DFT results

According to r2SCAN+rVV10, a wurtzite Al0.67Sc0.33N(0001) film sandwiched between two Mo(110) electrodes under short-circuit boundary conditions (8 cation planes thick, ordered alloy with zigzag chains of the rarer cation, bcc Mo strained to fit the film, abrupt single-domain model, with 1/3 N removed for each outermost cation at its top interface, polarized toward the top interface, at the interface that the polarization points away from) (remark: not checked against measurements) has a density of atomic contacts across the interface between film-side Sc and electrode-side Mo of 15.7 per nm², a minimum Sc(film)–Mo(electrode) interatomic distance d_min of 2.74 Å and an average length of interfacial contacts between Sc atoms of the film and Mo atoms of the electrode of 3.28 Å.